Within vdW-DF-C09, InRh4Ca2Sb3 [#115] is found to have an average DOS within approximately ±0.4 eV of the Fermi level of 0.587 states/eV per atom.
Within DFT-PBEsol, half-Heusler BiNiZr is found to have an average DOS within approximately ±0.4 eV of the Fermi level of 0.663 states/eV per atom.
Hf2S2SeTe [P1] was studied in SOGGA11, where its average DOS within approximately ±0.4 eV of the Fermi level equals 0.140 states/eV per atom.
The point defect Ge(i)^{0} in InNaGe [#216] (calculated in a cell of 24 atoms) was studied in r2SCAN+SOC, where its average DOS within approximately ±0.4 eV of the Fermi level equals 0.198 states/eV per atom.
Within DFT (LDA), the point defect In(Al) (next to 6 Al, 2 Cu, 4 Ni and 2 Pt) in Al6Cu3Ni2Pt [#107] (8.33% In-doped) is found to have an average DOS within approximately ±0.4 eV of the Fermi level of 0.249 states/eV per atom.
The point defect Si(i)^{0} in PdPt2Si4 [#166] (calculated in a cell of 28 atoms) was studied in DFT-r2SCAN, where its average DOS within approximately ±0.4 eV of the Fermi level equals 0.269 states/eV per atom.
Within DFT-r2SCAN, the point defect Se(Ni)^{0} in TlNi2Se2 [#139] (calculated in a cell of 25 atoms) is found to have an average DOS within approximately ±0.4 eV of the Fermi level of 0.714 states/eV per atom.
NiCo7Fe8 [#139] was studied in r2SCAN+rVV10, where its average DOS within approximately ±0.4 eV of the Fermi level equals 0.579 states/eV per atom, its spin polarization near the Fermi level equals -54.18 % and its largest local magnetic moment (spin contribution) equals 3.111 μ_B.
Within r2SCAN+rVV10, the point defect B(i)^{0} in Ni5PtGeSi5 [#6] (calculated in a cell of 24 atoms) is found to have an average DOS within approximately ±0.4 eV of the Fermi level of 0.314 states/eV per atom.
A neutral O interstitial in HfMoAs [P31m] (27-atom cell) was studied in r2SCAN+D3(BJ), where its average DOS within approximately ±0.4 eV of the Fermi level equals 0.366 states/eV per atom.
Within DFT-HSE06, Cu substituting for V in alpha-Sr2VO4 [I4/mmm] (1 in 5) is found to have an average DOS within approximately ±0.4 eV of the Fermi level of 0.000 states/eV per atom, a net magnetic moment of the simulation cell (spin only) of 3 μ_B and a largest local magnetic moment (spin contribution) of 0.806 μ_B.
GaAgAu2Sc4 [#166] was studied in TM, where its average DOS within approximately ±0.4 eV of the Fermi level equals 0.845 states/eV per atom.
Within rMS-RPBEl, a neutral Rh-on-Hf antisite in HfRhNiSn [F-43m] (32-atom cell) is found to have an average DOS within approximately ±0.4 eV of the Fermi level of 0.681 states/eV per atom.
Within optB88-vdW, BiInZr6 [#200] is found to have an average DOS within approximately ±0.4 eV of the Fermi level of 1.285 states/eV per atom.
Within DFT-HSE06, the point defect Si(Co)^{0} in CoSrSi [#129] (calculated in a cell of 24 atoms) is found to have an average DOS within approximately ±0.4 eV of the Fermi level of 0.351 states/eV per atom.
Within DFT-r2SCAN, Zr substituting for Ti in TiSi2 [P3212] (1 in 9) is found to have an average DOS within approximately ±0.4 eV of the Fermi level of 0.387 states/eV per atom.
The point defect Hf(Zr) in Zr6C2N [#162] (on 1 of 18 sublattice sites) was studied in HSE12s (remark: doubtful: the cells may differ in a second way, such as a distortion that only some of them made, so their differences needn't come from the stated change), where its average DOS within approximately ±0.4 eV of the Fermi level equals 0.578 states/eV per atom.
Within r2SCAN+rVV10, the point defect Va(Ni)^{0} (next to 10 Ni and 2 Ru) in Ni8Ru [#139] (calculated in a cell of 27 atoms) is found to have an average DOS within approximately ±0.4 eV of the Fermi level of 0.962 states/eV per atom, a spin polarization near the Fermi level of -54.90 %, a net magnetic moment of the simulation cell (spin only) of 21.94 μ_B and a largest local magnetic moment (spin contribution) of 1.670 μ_B.
Within optB86b-vdW, Re2WNi12 [I4/m] is found to have an average DOS within approximately ±0.4 eV of the Fermi level of 0.935 states/eV per atom.
ZrCo2Si2 [#139] was studied in optB88-vdW, where its average DOS within approximately ±0.4 eV of the Fermi level equals 0.582 states/eV per atom.
Within DFT-HSE06, AgBaO2 [#65] is found to have an average DOS within approximately ±0.4 eV of the Fermi level of 0.132 states/eV per atom, a VRH shear modulus G of 48.79 GPa, a VRH-averaged elastic modulus E of 124.5 GPa, a Poisson's ratio (Voigt–Reuss–Hill average) of 0.276, a longitudinal acoustic velocity (polycrystalline average) of 4.783 km/s and a polycrystalline shear wave velocity of 2.663 km/s.
Within r2SCAN+rVV10, the point defect Pb(Al) in AlGaCo4Ti2 [#123] (on 1 of 4 sublattice sites) is found to have an average DOS within approximately ±0.4 eV of the Fermi level of 0.359 states/eV per atom, a spin polarization near the Fermi level of 66.40 %, a net magnetic moment of the simulation cell (spin only) of 9.038 μ_B and a largest local magnetic moment (spin contribution) of 0.992 μ_B.
Within optB88-vdW, the point defect Cu(In)^{0} in InCuCa [#157] (calculated in a cell of 27 atoms) is found to have an average DOS within approximately ±0.4 eV of the Fermi level of 0.564 states/eV per atom.
Zn3Ni2Ti2 [#166] was studied in DFT-HSE06, where its average DOS within approximately ±0.4 eV of the Fermi level equals 0.353 states/eV per atom.